DFT results

[DFT (LDA)] 1T-HfS2 (P-3m1), sheet, 4 layers: ionization energy = 6.49 eV
[DFT-PBEsol] Ga₆Te₂SeS₃, 2D sheet (remark: doubtful): ionization energy = 5.75 eV
[DFT (LDA)] Si3Ge2Sn (P3m1), (11-20) surface, 6.0 Å film, hydrogen-capped: ionization energy = 4.80 eV
[r2SCAN+D3(BJ)] berndtite (tin disulfide) (P3̄m1), 2D sheet, 3 monolayers: ionization energy = 6.98 eV; vs observed: SnS2 (P-3m1): ionisation energy = 6.44 eV (single crystal, 300 K, slight surface contamination, possible band bending, XPS)
[DFT-r2SCAN] diamond-cubic germanium(111) surface, 9.9 Å thick hydrogen-passivated film: ionization energy = 4.65 eV
[PBEsol+D3(BJ)] rhombohedral BaSrCuO₂Br(112̄0) surface (R3m), 8.2 Å thick film: ionization energy = 3.04 eV
[DFT-PBEsol] BaPbSn2O6 (I-42m), (100) surface, 11.7 Å film: ionization energy = 5.85 eV
[HSE06@PBE] monoclinic PTeAsSe₂ (Cm), 2D sheet, 2 monolayers (remark: doubtful): ionization energy = 4.76 eV
[DFT-PBE] ordered Hg₀.₅Cd₀.₅Se, (112̄0)-cut slab, roughly 9 Å in thickness, outermost Se sites occupied by S: ionization energy = 5.74 eV
[rev-vdW-DF2] r-boron nitride, 2D sheet, 4 monolayers (remark: doubtful): ionization energy = 6.04 eV
[DFT-PBE] skippenite (Bi₂Se₂Te), 2D sheet, 2 monolayers: ionization energy = 5.37 eV
[HSE06@PBE] cubic sodium thioantimonate(001) surface (I4̄3m), 17.8 Å thick film: ionization energy = 6.90 eV